Formula, Space group, System, Method, Remark, Result
NiAlSn, F-43m, -, PBEsol+DMFT, -, largest paramagnetic-state d-shell local moment at long times 0.022 μ_B; largest unscreened (instantaneous) d-shell local moment 0.938 μ_B
ZrMn4In, F-43m, "scandium substituting for zirconium, substitution level 1/4", PBEsol+DMFT, -, largest paramagnetic-state d-shell local moment at long times 3.140 μ_B; largest unscreened (instantaneous) d-shell local moment 3.414 μ_B
Cu2WO5, C2/m, "nitrogen substituting for oxygen (4-fold site), substitution level 1/20", PBEsol+DMFT, -, largest paramagnetic-state d-shell local moment at long times 0.879 μ_B; largest unscreened (instantaneous) d-shell local moment 0.958 μ_B
tetragonal rutile vanadium dioxide, -, -, PBEsol+DMFT, -, largest paramagnetic-state d-shell local moment at long times 0.649 μ_B; largest unscreened (instantaneous) d-shell local moment 1.572 μ_B
MnPdGa2, P4/mmm, "(110) surface, 5.9 Å film", PBEsol+DMFT, -, largest paramagnetic-state d-shell local moment at long times 3.249 μ_B; largest unscreened (instantaneous) d-shell local moment 3.450 μ_B
V2W, Fd-3m, "iron substituting for tungsten, 25% Fe-doped", PBEsol+DMFT, -, largest paramagnetic-state d-shell local moment at long times 1.506 μ_B; largest unscreened (instantaneous) d-shell local moment 2.275 μ_B
tetramanganese nitride, Pm-3m, "bismuth substituting for manganese (12-fold site), 12.5% Bi-doped", PBEsol+DMFT, -, largest paramagnetic-state d-shell local moment at long times 3.496 μ_B; largest unscreened (instantaneous) d-shell local moment 3.674 μ_B
L10 NiPt, P4/mmm, -, PBEsol+DMFT, -, largest paramagnetic-state d-shell local moment at long times 0.307 μ_B; largest unscreened (instantaneous) d-shell local moment 1.062 μ_B
Zr6CuSb2, P-62m, "In substituting for Sb, 25% In", PBEsol+DMFT, -, largest paramagnetic-state d-shell local moment at long times 0.011 μ_B; largest unscreened (instantaneous) d-shell local moment 0.530 μ_B
NiPd5Fe2, I4/mmm, -, PBEsol+DMFT, -, largest paramagnetic-state d-shell local moment at long times 2.941 μ_B; largest unscreened (instantaneous) d-shell local moment 3.057 μ_B
monoclinic aluminum niobate, -, "iron substituting for aluminum, 25% Fe-doped", PBEsol+DMFT, -, largest paramagnetic-state d-shell local moment at long times 4.675 μ_B; largest unscreened (instantaneous) d-shell local moment 4.705 μ_B
Ni6BSn2(111) surface, Fm-3m, film 4.3 angstroms in thickness, PBEsol+DMFT, -, largest paramagnetic-state d-shell local moment at long times 0.092 μ_B; largest unscreened (instantaneous) d-shell local moment 1.006 μ_B; quasiparticle mass enhancement 1/Z 1.443
Rb2MnCl5Br, I4mm, "neutral manganese monovacancy, 36-atom host supercell", PBEsol+DMFT, -, largest paramagnetic-state d-shell local moment at long times 3.295 μ_B; largest unscreened (instantaneous) d-shell local moment 3.502 μ_B
Mn2PtGe, P4/mmm, -, PBEsol+DMFT, -, largest paramagnetic-state d-shell local moment at long times 3.479 μ_B; largest unscreened (instantaneous) d-shell local moment 3.651 μ_B
ErCo2Si2, I4/mmm, -, PBEsol+DMFT, -, largest paramagnetic-state d-shell local moment at long times 0.091 μ_B; largest unscreened (instantaneous) d-shell local moment 1.367 μ_B
Ba2Mn2Rh2As3P, C2, -, PBEsol+DMFT, -, largest paramagnetic-state d-shell local moment at long times 1.213 μ_B; largest unscreened (instantaneous) d-shell local moment 2.350 μ_B; quasiparticle mass enhancement 1/Z 2.053
TaCo6Al, P-6m2, "neutral aluminum antisite on the cobalt site (site 2 of 2), 24-atom host supercell", PBEsol+DMFT, -, largest paramagnetic-state d-shell local moment at long times 0.451 μ_B; largest unscreened (instantaneous) d-shell local moment 1.492 μ_B
silver tetracyanoborate, P-43m, "ruthenium substituting for silver, substitution level 1/4", PBEsol+DMFT, -, largest paramagnetic-state d-shell local moment at long times 2.480 μ_B; largest unscreened (instantaneous) d-shell local moment 2.638 μ_B
Pd2NiZn, Fm-3m, "neutral zinc monovacancy, 32-atom host supercell", PBEsol+DMFT, -, largest paramagnetic-state d-shell local moment at long times 0.898 μ_B; largest unscreened (instantaneous) d-shell local moment 1.040 μ_B
L12 CrPt3, -, -, PBEsol+DMFT, -, largest paramagnetic-state d-shell local moment at long times 3.504 μ_B; largest unscreened (instantaneous) d-shell local moment 3.753 μ_B
3R-LaCuO2, -, "niobium substituting for copper, substitution level 1/8", PBEsol+DMFT, -, largest paramagnetic-state d-shell local moment at long times 1.924 μ_B; largest unscreened (instantaneous) d-shell local moment 2.222 μ_B
Ag2Cr2SiS6(010) surface, C2/m, film 15.4 angstroms in thickness, PBEsol+DMFT, not the ground state, largest paramagnetic-state d-shell local moment at long times 3.166 μ_B; largest unscreened (instantaneous) d-shell local moment 3.381 μ_B
RuAl2, Fddd, "Na substituting for Al, 25% Na", PBEsol+DMFT, -, largest paramagnetic-state d-shell local moment at long times 0.146 μ_B; largest unscreened (instantaneous) d-shell local moment 1.411 μ_B
V5O12, P1, "titanium substituting for vanadium (site 5 of 5), 20% Ti-doped", PBEsol+DMFT, -, largest paramagnetic-state d-shell local moment at long times 0.079 μ_B; largest unscreened (instantaneous) d-shell local moment 1.469 μ_B
perovskite rubidium manganese fluoride, Pm-3m, -, PBEsol+DMFT, not the ground state, largest paramagnetic-state d-shell local moment at long times 4.911 μ_B; largest unscreened (instantaneous) d-shell local moment 4.919 μ_B
FeCo4, -, "(0001)-oriented slab, ~8 Å slab cut parallel to the {111} planes of the cubic parent structure", PBEsol+DMFT, -, largest paramagnetic-state d-shell local moment at long times 2.173 μ_B; largest unscreened (instantaneous) d-shell local moment 2.551 μ_B
MoRu2Ni2, I4mm, -, PBEsol+DMFT, -, largest paramagnetic-state d-shell local moment at long times 0.243 μ_B; largest unscreened (instantaneous) d-shell local moment 1.762 μ_B
corundum-type titanium(III) oxide, R-3c, -, PBEsol+DMFT, -, largest paramagnetic-state d-shell local moment at long times 0.144 μ_B; largest unscreened (instantaneous) d-shell local moment 1.329 μ_B
Sc3Zr3MnSb2, P-62m, "neutral Mn-on-Zr antisite, 27-atom cell", PBEsol+DMFT, -, largest paramagnetic-state d-shell local moment at long times 3.676 μ_B; largest unscreened (instantaneous) d-shell local moment 3.799 μ_B
nickel pyrovanadate, C2/m, "nitrogen substituting for oxygen (2-fold site), substitution level 1/21", PBEsol+DMFT, -, largest paramagnetic-state d-shell local moment at long times 1.854 μ_B; largest unscreened (instantaneous) d-shell local moment 1.900 μ_B
Zr3MnAl3Si2, P-62m, -, PBEsol+DMFT, -, largest paramagnetic-state d-shell local moment at long times 0.439 μ_B; largest unscreened (instantaneous) d-shell local moment 2.009 μ_B; quasiparticle mass enhancement 1/Z 1.167
ZnVO3, Cmcm, -, PBEsol+DMFT, -, largest paramagnetic-state d-shell local moment at long times 1.014 μ_B; largest unscreened (instantaneous) d-shell local moment 1.590 μ_B